DFT results

1. HfCa3CAs2 (No. 187): r²SCAN calculated direct band gap 0.515 eV
2. SnZrO4 (No. 65), -2% biaxial strain in the (010) plane: PBEsol (remark: without LO-TO splitting) highest Γ-point phonon frequency 792 1/cm
3. Pb2SSe (Pmmn): LDA (VWN) (remark: doubtful) orientationally averaged effective hole mass (harmonic average) 0.126 mₑ
4. Al2Pt3Ti (No. 164): PET-OMat-S (machine-learned potential) formation energy from the elements -0.95 eV atom⁻¹
5. Al6P5As (C222): PBEsol orientationally averaged effective hole mass (harmonic average) 0.321 mₑ
6. SnSSe, two-dimensional crystal: PBEsol (remark: doubtful) ionisation energy 6.31 eV
7. ordered Mg0.25Cd0.5Zn0.25O (No. 156): PBEsol Debye temperature derived from elastic moduli 303.7 K
8. Sn3C9Si4 (No. 156): PBEsol DOS within ~0.4 eV of EF 0.258 states/eV per atom
9. NbBa2ScO6 (No. 123), +3% biaxial strain in the (001) plane: LDA calculated direct band gap 0.608 eV
10. IrNi (Cmmm): r²SCAN formation energy from the elements 0.24 eV atom⁻¹
11. PbCaTe2 (No. 123): LDA calculated bandgap 0.85 eV
12. Al2InGa3N3P3 (P31m): MACE-MPA-0 (machine-learned potential) (remark: without LO-TO splitting) highest Γ-point phonon frequency 465 1/cm